First-principles data

adlayer of iPr-amd on Al/Cu-terminated η2-CuAl(001) (axes b < c < a), 1.48 nm² cell, iPr-amd: N,N'-diisopropylacetamidinate by r²SCAN+rVV10//rev-vdW-DF2 (remark: not checked against measurements; at best metastable in rev-vdW-DF2; may be far too high, as forms that rebuild the surface were set aside) => adsorbate formation energy, averaged over all adsorbates at 2.7/nm², with respect to CH₄(g), NH₃(g) and H₂(g) 7.31 eV
rhodium (100) substrate carrying an adsorbed layer of atomic carbon, 1.16 nm² cell by optB88-vdW//rev-vdW-DF2 (remark: the surface itself rearranges; the thin slab's top layer has slid) => mean reaction energy per adsorbate for forming the adlayer from CH₄(g) and H₂(g), at 13.8 nm⁻² 1.47 eV, mean reaction energy per adsorbate for forming the adlayer from CH₄(g) and H₂(g), at 17.2 nm⁻² 1.62 eV
adlayer of Cp on Ir(100), 1.19 nm² cell by r²SCAN+rVV10//rev-vdW-DF2 (remark: not checked against measurements; a forced packing, past saturation) => mean reaction energy per adsorbate for forming the adlayer from CH₄(g) and H₂(g), at 4.2 nm⁻² 4.81 eV
C₂H₅/θ-CuAl₂(101) (Al/Cu-terminated), 1.41 nm² cell by RPBE//rev-vdW-DF2 (remark: not checked against measurements) => mean reaction energy per adsorbate for forming the adlayer from CH₄(g) and H₂(g), at 0.7 nm⁻² 1.50 eV, mean reaction energy per adsorbate for forming the adlayer from CH₄(g) and H₂(g), at 2.1 nm⁻² 1.56 eV, mean reaction energy per adsorbate for forming the adlayer from CH₄(g) and H₂(g), at 3.6 nm⁻² 1.57 eV, mean reaction energy per adsorbate for forming the adlayer from CH₄(g) and H₂(g), at 4.3 nm⁻² 1.63 eV, mean reaction energy per adsorbate for forming the adlayer from CH₄(g) and H₂(g), at 5.0 nm⁻² 1.72 eV, mean reaction energy per adsorbate for forming the adlayer from CH₄(g) and H₂(g), at 6.4 nm⁻² 1.94 eV